Calculated properties

CeHf (space group R3̄m)
functional: PET-OMat-S (machine-learned potential)
lowest optical-branch frequency at the BZ center (negative for an imaginary mode): 41.20 cm-1

AuInS₂ (space group P3m1)
functional: PET-MAD-S 1.6 (machine-learned potential)
lowest optical-branch frequency at the BZ center (negative for an imaginary mode): 24.93 cm-1

AlB2-type vanadium diboride, +0.8% uniaxial strain along [1-100]
functional: GGA-PBE
lowest optical-branch frequency at the BZ center (negative for an imaginary mode): 459.8 cm-1

KLaO₆Zr₂ (space group Amm2)
functional: MACE-MPA-0 (machine-learned potential)
lowest optical-branch frequency at the BZ center (negative for an imaginary mode): -35.03 cm-1

P-aurous bromide, +2% uniaxial strain along [100]
functional: PBE+D3(BJ)
lowest optical-branch frequency at the BZ center (negative for an imaginary mode): 21.55 cm-1
orientationally averaged electronic relative permittivity εr,∞: 6.242
directionally averaged long-wavelength refractive index: 2.498

211 MAX phase AlCNb₂
functional: LDA
lowest optical-branch frequency at the BZ center (negative for an imaginary mode): 85.73 cm-1

In4As3P (space group P-43m), +2.4% biaxial strain in the (001) plane
functional: GFN1-xTB (tight binding)
lowest optical-branch frequency at the BZ center (negative for an imaginary mode): 22.80 cm-1

lithium magnesium nitride (space group Pnma), -1.5% biaxial strain in the (100) plane
functional: GGA-PBEsol
lowest optical-branch frequency at the BZ center (negative for an imaginary mode): 168.4 cm-1
orientationally averaged electronic relative permittivity εr,∞: 5.032

BaAl2ZrO6 (space group P4/mmm)
functional: GGA-PBEsol
lowest optical-branch frequency at the BZ center (negative for an imaginary mode): -254.3 cm-1

bismuth(III) iodide, isolated sheet
functional: GGA-PBE
lowest optical-branch frequency at the BZ center (negative for an imaginary mode): 25.81 cm-1

GeMn₆Pb (space group P6̄m2)
functional: SevenNet-0 (machine-learned potential)
lowest optical-branch frequency at the BZ center (negative for an imaginary mode): 83.99 cm-1

CdS₂Zn (space group P4̄m2), on the lattice of CdZnSe2
functional: CHGNet 0.3.0 (machine-learned potential)
lowest optical-branch frequency at the BZ center (negative for an imaginary mode): 56.42 cm-1

HfTiO4 (space group P-4m2), on the lattice of HfZrO4
functional: GGA-PBEsol
lowest optical-branch frequency at the BZ center (negative for an imaginary mode): -170.4 cm-1

Fe2CoNi (space group R3m)
functional: PET-OMat-S (machine-learned potential)
lowest optical-branch frequency at the BZ center (negative for an imaginary mode): 57.08 cm-1

WC-type MoN (space group P-6m2), +1.5% biaxial strain in the (0001) plane
functional: GGA-PBE
lowest optical-branch frequency at the BZ center (negative for an imaginary mode): 451.4 cm-1

WZ indium monophosphide, +2.25% shear strain between [11-20] and [1-100]
functional: PET-OMat-S (machine-learned potential)
lowest optical-branch frequency at the BZ center (negative for an imaginary mode): 52.67 cm-1

MoN₂Nb (space group P6̄m2)
functional: GGA-PBE
lowest optical-branch frequency at the BZ center (negative for an imaginary mode): 150.7 cm-1

AlP (space group P63mc), at 10 GPa
functional: r2SCAN+D4
lowest optical-branch frequency at the BZ center (negative for an imaginary mode): 91.50 cm-1
orientationally averaged electronic relative permittivity εr,∞: 7.397
lab value: AlP (F-43m) at ambient pressure: electronic permittivity = 7.5 (300 K)

cubic TiS2 (space group Fd-3m), at 8 GPa
functional: GFN1-xTB (tight binding)
lowest optical-branch frequency at the BZ center (negative for an imaginary mode): 85.42 cm-1

InGaTe2 (space group I4/mcm), +1.2% biaxial strain in the (001) plane
functional: r²SCAN
lowest optical-branch frequency at the BZ center (negative for an imaginary mode): -36.33 cm-1

Hg₃Se₂Te₄Zn₃ (space group P3m1)
functional: PET-MAD-S 1.6 (machine-learned potential)
lowest optical-branch frequency at the BZ center (negative for an imaginary mode): 17.41 cm-1

FeLiP (space group P4/nmm), -3% uniaxial strain along [001]
functional: PET-MAD-S 1.6 (machine-learned potential)
lowest optical-branch frequency at the BZ center (negative for an imaginary mode): 249.8 cm-1

cubic caesium silver antimony chloride
functional: GGA-PBE
lowest optical-branch frequency at the BZ center (negative for an imaginary mode): 17.37 cm-1
orientationally averaged electronic relative permittivity εr,∞: 4.322
directionally averaged long-wavelength refractive index: 2.079
Δn (ne − no): 0.000

SiSn (space group Fmmm)
functional: rSCAN
lowest optical-branch frequency at the BZ center (negative for an imaginary mode): 73.48 cm-1